Calculations on MgSnTe2 [P3m1] with hybrid DFT (HSE06) yield a computed minimum vertical band gap of 1.867 eV.